Computed values

Q: What does r2SCAN+D4 give for Br6P4S6 in R3?
A: The net spin moment is 0.0 μB/atom.

Q: What does DFT-HSE06 give for RbOCN in P4mm?
A: The computed smallest valence-to-conduction band separation at the same k-point is 5.76 eV.

Q: What does r2SCAN+U give for Fe3MnO5 in Cmcm?
A: The mass density is 5.46 g/cm3 and the ΔE vs. competing phases is 52 meV atom⁻¹.

Q: What does DFT-r2SCAN give for CoNa2S2 in Ibam?
A: The net spin moment is 0.0 μB/atom.

Q: What does GW (G₀W₀@HSE06) give for Ba4BrISb2 in R-3m (start: HSE06)?
A: The computed E_g is 2.1 eV.

Task: estimate the DFT-PBE result for CuNbS6W2 in C2.
Answer: enthalpy of formation -0.8 eV per atom

Q: What does r2SCAN+U give for tetragonal perovskite CaMnO3?
A: The maximum spin polarization of the current over all directions is 0.0 %, the maximum altermagnetic splitting ΔE_max is 0.00 eV, the mean altermagnetic band splitting is 0.000 eV and the energy gain of the most stable altermagnetic configuration over the lowest non-altermagnetic one is -2.0 meV per magnetic atom.

Q: What does DFT-r2SCAN give for Cs3P5Ru4 in C2/m?
A: The net spin moment is 0.0 μB/atom.

Task: estimate the DFT-r2SCAN result for B4CdS8Zn in P-4.
Answer: net spin moment 0.0 μB/atom

Q: What does r2SCANh give for Al4CdS7 in C2?
A: The computed smallest valence-to-conduction band separation at the same k-point is 4.05 eV, the mass density is 2.78 g/cm3 and the ΔE vs. competing phases is 15 meV atom⁻¹.

Task: estimate the DFT-PBE result for B2Mo4NiSi in I4/mcm.
Answer: enthalpy of formation -0.4 eV per atom

Q: What does DFT-r2SCAN give for AsGeU in P4/nmm?
A: The maximum local magnetic moment is 1.91 μB, the magnetization is 0.00 T, the spin polarization ratio at the Fermi energy (absolute value) is 0.0 % and the FM stabilisation energy against the most favourable competing order is -29 meV per magnetic atom.